Simulation summary

With HSE06 on r²SCAN geometries, we obtain for an In atom (bonded to 5 O; 2.89 Å from the defect) at interstitial H (charge -1; as a hydroxyl; nearest metals Zn at 2.4 Å, Zn at 2.4 Å, Zn at 2.5 Å, In at 2.8 Å and In at 2.9 Å) in amorphous phase of In-Ga-Zn-O with 3:1:2 cation stoichiometry (remark: such values missed their lab check, which had only other elements; a learned potential made the glass; metals trap two of the electrons, and in HSE06 such forms are almost never as stable as charge +1) a QCC C_Q for In-115 of -282 MHz. Calculations on an In atom (bonded to 5 O; 2.63 Å from the defect) at interstitial H (charge -1; as a hydroxyl; nearest metals Zn at 2.5 Å, In at 2.6 Å, In at 2.6 Å, Ga at 2.7 Å and Zn at 2.9 Å) in amorphous phase of In-Ga-Zn-O with 5:1:6 cation stoichiometry with HSE06 on r²SCAN geometries (remark: such values missed their lab check, which had only other elements; a learned potential made the glass; it may ionize in a larger cell; metals trap two of the electrons, and in HSE06 such forms are almost never as stable as charge +1; the sign means little, as η is near 1) yield a QCC C_Q for In-115 of 149 MHz. With LAK on r²SCAN geometries, we obtain for an In atom (bonded to 5 O; 3.28 Å from the defect) at interstitial H (charge -1; as a hydroxyl; nearest metals Zn at 2.4 Å, In at 2.6 Å, In at 2.6 Å, Zn at 2.8 Å and In at 3.2 Å) in InGaZnO4 with an amorphous structure (remark: such values missed their lab check, which had only other elements; a learned potential made the glass; it may ionize in a larger cell; metals trap two of the electrons, and in HSE06 such forms are almost never as stable as charge +1; includes a lasting rearrangement of the glass) a QCC C_Q for In-115 of -106 MHz. With r2SCAN, we obtain for an In atom (bonded to 6 O at 2.16 to 2.28 Å) in amorphous phase of In-Ga-Zn-O with 2:1:2 cation stoichiometry (defect-free quenched configuration #2) (remark: such values missed their lab check, which had only other elements; a learned potential made the glass) a QCC C_Q for In-115 of 129 MHz and an EFG tensor asymmetry of 0.20. Calculations on an In atom (bonded to 5 O at 2.07 to 2.26 Å) in amorphous In-Zn mixed oxide with a molar In-to-Zn ratio of 5:1 (defect-free quenched configuration #1) with HSE06 on r²SCAN geometries (remark: such values missed their lab check, which had only other elements; a learned potential made the glass) yield a QCC C_Q for In-115 of -161 MHz. Calculations on an In atom (bonded to 5 O at 2.03 to 2.41 Å) in amorphous In-Ga mixed oxide with a molar In-to-Ga ratio of 1:1 (defect-free quenched configuration #3) with HSE06 on r²SCAN geometries (remark: such values missed their lab check, which had only other elements; a learned potential made the glass) yield a QCC C_Q for In-115 of -330 MHz. Calculations on an In atom (bonded to 6 O at 2.09 to 2.43 Å) in amorphous In-Ga-Zn oxide (In:Ga:Zn = 10:1:1) (defect-free, quenched sample 2) with LAK on r²SCAN geometries (remark: such values missed their lab check, which had only other elements; a learned potential made the glass) yield a QCC C_Q for In-115 of 189 MHz. With r2SCAN, we obtain for an In atom (bonded to 6 O at 2.14 to 2.28 Å) in amorphous phase of In-Ga-Zn-O with 4:1:1 cation stoichiometry (defect-free quenched configuration #2) (remark: such values missed their lab check, which had only other elements; a learned potential made the glass) a QCC C_Q for In-115 of -157 MHz and an EFG tensor asymmetry of 0.62. With LAK on r²SCAN geometries, we obtain for an In atom (bonded to 6 O; to 5 O without the defect; 3.88 Å from the defect) at an O vacancy (charge +2; the missing O was bonded to 3 In and 1 Zn; nearest metals In at 2.1 Å, In at 2.2 Å, Zn at 2.3 Å, In at 2.7 Å and Zn at 3.2 Å) in amorphous In-Zn oxide (In:Zn = 2:1) (remark: such values missed their lab check, which had only other elements; a learned potential made the glass; includes a lasting rearrangement of the glass; the sign means little, as η is near 1) a QCC C_Q for In-115 of -121 MHz. With HSE06 on r²SCAN geometries, we obtain for an In atom (bonded to 5 O; to 6 O without the defect; 2.50 Å from the defect) at an O vacancy holding one H (charge +1; as H on metal; the missing O was bonded to 3 In and 1 Ga; nearest metals Ga at 2.0 Å, In at 2.3 Å, In at 2.4 Å, In at 2.5 Å and In at 2.9 Å) in amorphous phase of In-Ga-Zn-O with 3:1:1 cation stoichiometry (remark: such values missed their lab check, which had only other elements; a learned potential made the glass) a QCC C_Q for In-115 of -208 MHz. Calculations on an In atom (bonded to 6 O; to 7 O without the defect; 2.49 Å from the defect) at interstitial H (charge +1; as a hydroxyl; nearest metals Ga at 2.4 Å, In at 2.5 Å, Ga at 2.5 Å, In at 2.5 Å and In at 2.6 Å) in amorphous In-Ga mixed oxide with a molar In-to-Ga ratio of 3:1 with r2SCAN (remark: such values missed their lab check, which had only other elements; a learned potential made the glass; the structure isn't a minimum in HSE06) yield a QCC C_Q for In-115 of -236 MHz and an EFG tensor asymmetry of 0.60. Calculations on an In atom (bonded to 5 O at 2.05 to 2.15 Å) in amorphous phase of In-Ga-Zn-O with 2:1:1 cation stoichiometry (defect-free quenched configuration #5) with HSE06 on r²SCAN geometries (remark: such values missed their lab check, which had only other elements; a learned potential made the glass) yield a QCC C_Q for In-115 of 180 MHz. Calculations on an In atom (bonded to 6 O; 3.88 Å from the defect) at interstitial H (charge +1; as a hydroxyl; nearest metals In at 2.5 Å, In at 2.6 Å, In at 2.9 Å, In at 3.1 Å and In at 3.3 Å) in In2O3 with an amorphous structure with r2SCAN (remark: such values missed their lab check, which had only other elements; a learned potential made the glass; the structure isn't a minimum in HSE06) yield a QCC C_Q for In-115 of -111 MHz and an EFG tensor asymmetry of 0.38. With LAK on r²SCAN geometries, we obtain for an In atom (bonded to 5 O; 2.58 Å from the defect) at interstitial H (charge +1; as a hydroxyl; nearest metals In at 2.6 Å, In at 2.6 Å, In at 2.7 Å, Ga at 2.8 Å and In at 3.0 Å) in amorphous phase of In-Ga-Zn-O with 4:2:3 cation stoichiometry (remark: such values missed their lab check, which had only other elements; a learned potential made the glass) a QCC C_Q for In-115 of 228 MHz. With HSE06 on r²SCAN geometries, we obtain for an In atom (with a share of the trapped electrons; neighbours O at 2.14, 2.17, 2.34 and 2.45 Å; nearest metal Zn at 2.62 Å; 1.8 Å from the defect) at an O vacancy (charge 0; the missing O was bonded to 2 In and 2 Zn; nearest metals Zn at 1.7 Å, In at 1.8 Å, In at 2.5 Å, Zn at 2.6 Å and Zn at 3.5 Å) in amorphous phase of In-Ga-Zn-O with 1:1:2 cation stoichiometry (remark: such values missed their lab check, which had only other elements; a learned potential made the glass) a QCC C_Q for In-115 of -370 MHz and an EFG tensor asymmetry of 0.72.